First-principles data

revTPSS gives the (11-20) face of Sn2GeSeTe2 (P3m1) (8.5 Å thick film) (remark: doubtful: it includes the strain energy of another functional's geometry) a γ_surf of 0.25 J/m2.
PET-MAD-S 1.6 (machine-learned potential) gives the (010) face of Nb3TaAsP3 (Cm) (6.7 Å thick film) a γ_surf of 2.61 J/m2.
DFT-LDA gives the (10-10) surface of Mo2Ni3P (P63/mmc) (4.1 Å film) (remark: doubtful: it includes the strain energy of another functional's geometry) a γ_surf of 3.13 J/m2.
DFT (PBEsol) predicts that the (010) face of SnO2 (Pbca) (4.8 Å thick film) has a γ_surf of 1.12 J/m2.
rev-vdW-DF2 predicts that the (110) face of ZrHfC2 (P4/mmm) (11.5 Å thick film) (remark: doubtful: it includes the strain energy of another functional's geometry) has a γ_surf of 1.99 J/m2.
PET-MAD-S 1.6 (machine-learned potential) predicts that the (11-20) face of CuPt-ordered Ga2PAs (7.8 Å thick film) has a γ_surf of 0.74 J/m2.
CHGNet 0.3.0 (machine-learned potential) predicts that the (010) face of monoclinic HfO2 (7.7 Å thick film) has a γ_surf of 1.83 J/m2.
LDA (VWN) gives the (001) face of rock-salt MgS (10.4 Å thick film) (remark: doubtful: it includes the strain energy of another functional's geometry) a γ_surf of 0.60 J/m2.
DFT (PBE) gives the (010) face of Nb2AsP (Imm2) (6.9 Å thick film) a γ_surf of 2.35 J/m2.
DFT (PBEsol) predicts that the (100) face of FeSeS (Pmn2_1) (5.2 Å thick film) (remark: doubtful) has a γ_surf of 1.44 J/m2.
PET-OMAD-S (machine-learned potential) gives the (110) face of Ti2HfN3 (I4/mmm) (8.7 Å thick film) a γ_surf of 1.34 J/m2.
r2SCAN+rVV10 gives the (100) face of MoNbAs4 (C2/m) (4.2 Å thick film) (remark: doubtful: it includes the strain energy of another functional's geometry) a γ_surf of 0.76 J/m2.
PET-OMat-S+D3(BJ) (machine-learned potential) predicts that the (11-20) face of AlGaO3 (R3c) (7.4 Å thick film) has a γ_surf of 1.93 J/m2.
EAM (force field) gives the (0001) surface of hcp Ru (P63/mmc) (4.3 Å film) a γ_surf of 3.03 J/m2.
PET-OMAD-S (machine-learned potential) predicts that the (11-20) surface of ScAlN2 (P3m1) (10.0 Å film) has a γ_surf of 1.49 J/m2.
DFT (PBEsol) gives the (001) face of SnSiO4 (P-42_1m) (11.9 Å thick film) a γ_surf of 2.52 J/m2.
DFT (PBE) gives the (11-20) surface of InGaPSb (P3m1) (8.4 Å film) (remark: doubtful: it includes the strain energy of another functional's geometry) a γ_surf of 0.16 J/m2.
DFT (r2SCAN) gives the (100) face of RuP (Pnma) (5.5 Å thick film) (remark: doubtful: it includes the strain energy of another functional's geometry) a γ_surf of 2.36 J/m2.
MACE-MPA-0 (machine-learned potential) predicts that the (110) face of B2 CuY (12.3 Å thick film) has a γ_surf of 0.98 J/m2.
PET-OMAD-S (machine-learned potential) gives the (001) face of NbTa2Ge6 (C222) (20.4 Å thick film) a γ_surf of 1.75 J/m2.
PET-OMAD-S (machine-learned potential) predicts that the (001) surface of HfMoSi (Pnma) (16.3 Å film) has a γ_surf of 2.57 J/m2.
DFT-LDA gives the (001) face of NaCl-type AgCl (16.3 Å thick film) (remark: doubtful: it includes the strain energy of another functional's geometry) a γ_surf of 0.34 J/m2.
RPBE predicts that the (001) face of Co (Fm-3m) (8.7 Å thick film) (remark: doubtful: it includes the strain energy of another functional's geometry) has a γ_surf of 3.00 J/m2. Experimentally, Co (Fm-3m) has a mean surface energy of 2.282 J/m² (high temperature, near melting point).
DFT (r2SCAN) gives the (11-20) surface of MgSnSTe (R3m) (10.1 Å film) (remark: doubtful: it includes the strain energy of another functional's geometry) a γ_surf of 0.31 J/m2.